Calculated properties

CH3O on Cp-precovered Rh(211) (1.7 Cp/nm²), 1.78 nm² cell / rev-vdW-DF2 (remark: the search may have missed a lower arrangement of the layer) / Bader net charge Q_ads: -0.45 e / work function change upon adsorption, ΔΦ: -0.06 eV / upper end of the adsorbate's harmonic vibrational spectrum: 2960 cm-1
AlSb (space group F-43m, #216), H_i at the Sb-terminated core of the 30° Shockley partial, Burgers vector 1/6⟨112⟩, line along ⟨110⟩, glide plane (111), core structure: glide set, with its core atoms paired along the line, one defect per 17.5 Å of line / HSE06 on r2SCAN geometries (remark: not checked against measurements) / ground-state charge of the core-segregated defect with E_F at the middle of the band gap: -1 e / stable q (bulk site, E_F − E_V = E_g/2): -1 e / bulk defect level (+1/-1) above E_v: 0.69 eV
amorphous In-Zn oxide (In:Zn = 1:2), Zn atom (bonded to 4 O; 2.37 Å from the defect) at interstitial H (charge +1; as a hydroxyl; nearest metals Zn at 2.4 Å, Zn at 2.4 Å, Zn at 2.5 Å, Zn at 2.6 Å and In at 2.6 Å) / r2SCAN meta-GGA (remark: such values missed their lab check; a learned potential made the glass) / zinc-67 quadrupolar coupling C_Q: 14.2 MHz / EFG asymmetry parameter η: 0.45
amorphous oxide of In and Zn in the atomic ratio 1:3, Zn atom (bonded to 5 O; 3.39 Å from the defect) at an O vacancy holding one H (charge +1; as H on metal; the missing O was bonded to 1 In and 3 Zn; nearest metals Zn at 1.8 Å, In at 2.1 Å, Zn at 2.5 Å, Zn at 2.6 Å and Zn at 2.9 Å) / LAK on r2SCAN geometries (remark: such values missed their lab check; a learned potential made the glass; the sign means little, as η is near 1) / zinc-67 quadrupolar coupling C_Q: -20.5 MHz
the transition state of the gas-phase protolysis Ta(OH)I4 + H2O → Ta(OH)2I3 + HI, singlet path / ωB97X-D3(BJ) / imaginary frequency ν‡ (absolute value): 672 cm-1 / Hirshfeld fragment charge (first reactant): 0.03 e
amorphous In2O3, In atom (bonded to 6 O; 3.93 Å from the defect) at interstitial H (charge -1; as a hydroxyl; nearest metals In at 2.7 Å, In at 2.8 Å, In at 2.9 Å, In at 3.2 Å and In at 3.7 Å) / r2SCAN meta-GGA (remark: not checked against measurements; a learned potential made the glass; metals trap two of the electrons, and in HSE06 such forms are almost never as stable as charge +1; without the cell's charged background, about 0.2 eV higher per unit of positive charge; with the core hole its sign may differ) / initial-state In 1s binding energy relative to the average for indium in the defect-free film: -0.40 eV / ΔE_B(In 1s, initial state) with respect to the same site in the defect-free cell: 0.00 eV
RuAl (space group Pm-3m), Sc migration by the vacancy mechanism, on Al's site, paired with a vacancy of Al, rich limits set by the pure elements or spontaneous vacancies, ignoring other compounds / optB86b-vdW on r2SCAN geometries (remark: the same calculation in r2SCAN missed its lab check; a structure wasn't relaxed in its final electronic state; an upper bound; the vacancy wasn't relaxed in its final electronic state; diffusion in real samples may be far faster) / diffusion activation energy at the equilibrium vacancy concentration under Ru-rich conditions: 5.43 eV / diffusion activation energy at the equilibrium vacancy concentration under Al-rich conditions: 6.69 eV
bare, unpassivated (001) surface of the C54 polymorph of TiSi2, surface Ti atom (bonded to 8 Si, and to S of the adsorbate; 0.1 Å below the adsorbate-free surface's top heavy atom) beside reacted SF4 (split into S (on Si and Ti), 3 × F (on Ti) and F (on Si and Ti)), coverage 0.64 per nm² / r2SCAN on r2SCAN+rVV10 geometries (remark: the thin slab distorts; the surface is metastable, as it has a lower form; other products may be lower) / Ti Bader charge (ground state): 1.27 e / final-state Bader charge of Ti, including the core-hole charge: 0.87 e